Computed values

formula	symmetry	method	remark	result
monoclinic CoPd4Pt4	#8	EAM (force field)	-	polycrystalline shear modulus in the Voigt-Reuss-Hill approximation 70.33 GPa; E_VRH 194.1 GPa; frequency of the highest optical mode at Γ in the computed cell 207.9 cm-1; νH 0.380; polycrystalline longitudinal sound velocity 4.726 km s⁻¹; shear sound speed (polycrystalline) 2.078 km s⁻¹
Hf8C3As2N3	P-3m1	PET-MAD-S 1.6 (machine-learned potential)	-	polycrystalline shear modulus in the Voigt-Reuss-Hill approximation 143.0 GPa; E_VRH 345.4 GPa; elastic tensor component C11 363.0 GPa; elastic tensor component C12 104.9 GPa; elastic tensor component C13 119.5 GPa; elastic tensor component C33 361.5 GPa
Mo2SSeTe2	Cm	PET-MAD-S 1.6+D3(BJ) (machine-learned potential)	-	polycrystalline shear modulus in the Voigt-Reuss-Hill approximation 24.52 GPa; E_VRH 59.38 GPa; νH 0.211
monoclinic Rb4Au2O	#12	GGA-PBEsol	-	polycrystalline shear modulus in the Voigt-Reuss-Hill approximation 8.42 GPa; E_VRH 21.32 GPa; νH 0.267; polycrystalline longitudinal sound velocity 2.175 km s⁻¹; shear sound speed (polycrystalline) 1.227 km s⁻¹
Mg10SeSTe8	C222	PET-OMat-S+D3(BJ) (machine-learned potential)	-	polycrystalline shear modulus in the Voigt-Reuss-Hill approximation 11.73 GPa; E_VRH 32.09 GPa; frequency of the highest optical mode at Γ in the computed cell 316.8 cm-1; ΔH_mix relative to Mg5STe4 (I-4m2) and Mg5SeTe4 (I-4m2) -0.154 meV atom⁻¹; νH 0.367; polycrystalline longitudinal sound velocity 3.896 km s⁻¹
tetragonal Cr4Fe5	#139	MEAM (force field)	-	polycrystalline shear modulus in the Voigt-Reuss-Hill approximation 86.16 GPa; E_VRH 223.0 GPa; elastic tensor component C11 262.4 GPa; elastic tensor component C12 147.8 GPa; elastic tensor component C13 129.8 GPa; elastic tensor component C33 287.3 GPa
orthorhombic CaCu3O4	#65	GGA-PBEsol	doubtful	polycrystalline shear modulus in the Voigt-Reuss-Hill approximation 42.16 GPa; E_VRH 111.8 GPa; νH 0.326
Zr2N2AtI	C2/c	PET-MAD-S 1.6+D3(BJ) (machine-learned potential)	-	polycrystalline shear modulus in the Voigt-Reuss-Hill approximation 25.38 GPa; E_VRH 62.23 GPa; frequency of the highest optical mode at Γ in the computed cell 717.6 cm-1; ΔH_mix relative to ZrNAt (Pmmn) and ZrNI (Pmmn) 8.220 meV atom⁻¹; νH 0.226
Rb2KNaPb4Sb4	Cm	PET-MAD-S 1.6+D3(BJ) (machine-learned potential)	-	polycrystalline shear modulus in the Voigt-Reuss-Hill approximation 13.57 GPa; E_VRH 33.96 GPa; frequency of the highest optical mode at Γ in the computed cell 158.3 cm-1; ΔH_mix relative to RbKPb2Sb2 (P3m1) and RbNaPb2Sb2 (P3m1) 4.501 meV atom⁻¹; νH 0.252; polycrystalline longitudinal sound velocity 2.651 km s⁻¹
orthorhombic Ca2GeTe3	#71	HSE	-	polycrystalline shear modulus in the Voigt-Reuss-Hill approximation 27.52 GPa; E_VRH 68.01 GPa; νH 0.235; polycrystalline longitudinal sound velocity 4.059 km s⁻¹; shear sound speed (polycrystalline) 2.387 km s⁻¹; θD from the mean sound velocity 251.6 K
hexagonal ScCuIn	#189	MACE-MPA-0 (machine-learned potential)	-	polycrystalline shear modulus in the Voigt-Reuss-Hill approximation 35.39 GPa; E_VRH 93.47 GPa; elastic tensor component C11 146.0 GPa; elastic tensor component C12 46.86 GPa; elastic tensor component C13 80.64 GPa; elastic tensor component C33 86.80 GPa
Al4As3P	Pm-3m	GFN1-xTB (tight binding)	-	polycrystalline shear modulus in the Voigt-Reuss-Hill approximation 37.12 GPa; E_VRH 98.09 GPa; frequency of the highest optical mode at Γ in the computed cell 280.5 cm-1; ΔH_mix relative to AlAs (Fm-3m) and AlP (Fm-3m) -31.45 meV atom⁻¹; νH 0.321; polycrystalline longitudinal sound velocity 5.564 km s⁻¹